r²SCAN+rVV10 predicts that monoclinic Cu<sub>2</sub>C<sub>3</sub>N<sub>6</sub>H<sub>6</sub>Br<sub>2</sub> (space group P2<sub>1</sub>/m) has a magnetization M of 0.0 μ_B/atom.
r²SCAN+rVV10 gives triclinic ordered AgI<sub>1.5</sub>Cl<sub>0.5</sub> (space group P-1) a magnetization M of 0.0 μ_B/atom.
r2SCAN predicts that monoclinic Rh1 Sn1 Te1 (space group P2<sub>1</sub>/c) has a magnetization M of 0.0 μ_B/atom.
HSE06 predicts that chalcopyrite ZnSiAs2 (space group I-42d) has a magnetization M of 0.0 μ_B/atom.
r2SCAN predicts that monoclinic Ag1 F5 Li2 (space group C2/m) has a magnetization M of 0.0 μ_B/atom.
r2SCAN gives orthorhombic Mg1 P1 Rh2 (space group Pnma) a magnetization M of 0.0 μ_B/atom.
r2SCAN gives orthorhombic Cs1 N2 (space group Immm) a magnetization M of 0.0 μ_B/atom.
r2SCAN predicts that rock-salt nickel hydride has a magnetization M of 0.0 μ_B/atom.
r2SCAN gives hexagonal Al1 Dy1 Zn1 (space group P6<sub>3</sub>/mmc) (remark: 4f moments left out) a magnetization M of 0.0 μ_B/atom.
r2SCAN gives orthorhombic C3 V1 Zr2 (space group Immm) a magnetization M of 0.0 μ_B/atom.
r²SCAN+rVV10 gives In4Sb3P (space group P-43m) a magnetization M of 0.0 μ_B/atom.
r2SCAN gives orthorhombic Ho1 Mn1 Sn2 (space group Pbam) (remark: 4f moments left out; the magnetic order is undecided) a magnetization M of 0.9 μ_B/atom.
HSE06 gives Cs3Co2F9 (space group C2/c) a magnetization M of 0.0 μ_B/atom.
r2SCAN predicts that cubic perovskite AgMgF<sub>3</sub> has a magnetization M of 0.0 μ_B/atom.
r²SCAN+rVV10 predicts that Li3P11 (space group R3) has a magnetization M of 0.0 μ_B/atom.
r²SCAN+U predicts that Fe<sub>2</sub>O(BO<sub>3</sub>) warwickite (space group P2<sub>1</sub>/c) has a magnetization M of 0.0 μ_B/atom.
r2SCAN gives trigonal Fe2 Ga3 Mn4 (space group P-3m1) a magnetization M of 2.1 μ_B/atom.
r²SCAN+U predicts that triclinic O9 V4 Zn2 (space group P-1) has a magnetization M of 0.4 μ_B/atom.
r2SCAN gives hexagonal Ir1 Mn3 (space group P6<sub>3</sub>/mmc) a magnetization M of 1.0 μ_B/atom.
r²SCANh gives half-Heusler ZrPdSn a magnetization M of 0.0 μ_B/atom.
r²SCAN+rVV10 predicts that monoclinic Cd2 Hg2 Se5 Zn1 (space group C2) has a magnetization M of 0.0 μ_B/atom.
r2SCAN predicts that hexagonal B6 Mg1 Ti2 (space group P6/mmm) has a magnetization M of 0.0 μ_B/atom.
r2SCAN predicts that Ag2Al2Te3S (space group C2) has a magnetization M of 0.0 μ_B/atom.
r²SCAN+rVV10 gives Zn3SeS2 (space group Cc) a magnetization M of 0.0 μ_B/atom.
r2SCAN predicts that RbCuO2 (space group Cmcm) has a magnetization M of 0.0 μ_B/atom.
r2SCAN predicts that tetragonal Al1 Zn2 Zr2 (space group I4/mmm) has a magnetization M of 0.0 μ_B/atom.
r2SCAN predicts that La2CuFeO6 (space group R-3) has a magnetization M of 0.3 μ_B/atom.
r²SCAN+rVV10 predicts that orthorhombic hafnium diarsenide (space group Pnma) has a magnetization M of 0.0 μ_B/atom.
PBE0 predicts that trigonal Cr1 O6 Sm1 Te1 (space group P-31c) (remark: 4f moments left out) has a magnetization M of 0.0 μ_B/atom.
r2SCAN predicts that monoclinic As3 Cd2 Ge2 P1 (space group C2) has a magnetization M of 0.0 μ_B/atom.
r2SCAN gives BaAl4Se7 (space group Pc) a magnetization M of 0.0 μ_B/atom.
r2SCAN gives LiHfPd (space group P4/nmm) a magnetization M of 0.0 μ_B/atom.